First-principles data

the gas-phase dissociation Ni(NH3)⁺ → Ni⁺ + NH3 by ωB97M-V//ωB97X-D3(BJ) (remark: not checked against measurements) => E_diss at 0 K 2.57 eV
the gas-phase dissociation AlCl3(OH2)⁻ (in loosely held pieces) → AlCl2(OH2) + Cl⁻ by ωB97M-V//ωB97X-D3(BJ) (remark: not checked against measurements) => E_diss at 0 K 2.57 eV